Calculated properties

Crystal, Symmetry, System, Method, Remark, Result
gallium arsenide, -, "Ti_Ga, charge -1, spin 1, about Td symmetry, nucleus: Ga with 4 As at 2.42 to 2.47 Å, 4.03 Å from the atom with the most spin, mean of 12 alike", DD-PBE0 on HSE06 geometries, -, net spin on the atom (in its Voronoi cell) 0.013 electrons
"h-BN-like GaN with 4.17% Dy substitution on the cation sublattice, layers constrained to be planar", -, "cell and ions relaxed to zero stress, single Ga46Dy2N48 SQS cell", HSE06 on r2SCAN+rVV10 geometries, not checked against measurements; 4f levels left out, highest filled level relative to the wurtzite phase's (aligned at the anions) 0.59 eV; lowest empty level relative to the wurtzite phase's (aligned at the anions) -0.04 eV
4H-silicon carbide, No. 186, "(P_Si + v_C) complex, cubic-like C and Si lattice sites, q = +1: m_tot = 0 μ_B, q = 0: m_tot = 1 μ_B, metastable geometry used for q = +1", HISS, "the carrier changes its orbital on the way; from an extrapolated curve; such barriers missed their lab check, and real ones can be far lower", classical capture barrier from the configuration-coordinate curves (electron capture at charge +1) 0.19 eV
monoclinic HfO2, P21/c, "Sc on Hf's site next to Y on Hf's site, charge -1, spin 1/2, about C1 symmetry, nucleus: O with 2 Hf at 2.03 to 2.12 Å and 1 Sc at 2.06 Å, 2.8 Å from the atom with the most spin", HSE06 hybrid DFT, this charge is never the stable one, principal ¹⁷O hyperfine value (smallest in size) 0.11 MHz; principal ¹⁷O hyperfine value (middle in size) -0.24 MHz; principal ¹⁷O hyperfine value (largest in size) -23.0 MHz; core-polarization part of the isotropic ¹⁷O hyperfine coupling 6.36 MHz
bare Pt(111), -, "ordered monolayer of the carboxylic acid C9H18O2 (R-COOH → RCOO* + ½ H2, R = octyl)", BEEF-vdW on rev-vdW-DF2 geometries, this kind of calculation missed its lab check, "packing density with the lowest energy per molecule (out of 3.75, 4.28 and 5) 4.28 molecules/nm²"
reaction Al(C2H5)(hfac)* → Al(hfac)* + C2H5* on Al/Cu-terminated η2-CuAl(001) (axes b < c < a), -, hfac: hexafluoroacetylacetonate, harmonic transition-state theory on r2SCAN+rVV10//rev-vdW-DF2, the same calculation in rev-vdW-DF2 missed its lab check on barriers, "log10 of the forward rate constant in s⁻¹ (200 °C) -4.9; log10 of the forward rate constant in s⁻¹ (300 °C) -1.9; log10 of the forward rate constant in s⁻¹ (400 °C) 0.2; log10 of the backward rate constant in s⁻¹ (300 °C, per site at unit coverages) 4.5"
polar orthorhombic (Pca21) Hf0.5Zr0.5O2, -, "(101) film, -2% biaxial strain, one Hf16Zr16O64 SQS, lowest-barrier unconstrained switching path found, 32 f.u.", HSE06 on r2SCAN+rVV10 geometries, not checked against measurements, switching barrier 17.2 meV per formula unit
germanium, -, "(Ga_Ge + S_Ge) complex, expt. lattice, charge state 0, total spin 1/2, point group ≈ C3v", HSE06 hybrid DFT, the cell is far too small for this state; sensitive to the k-mesh, net spin on all the Ga atoms 0.01 electrons; net spin on all the Ge atoms 0.93 electrons; net spin on all the S atoms 0.06 electrons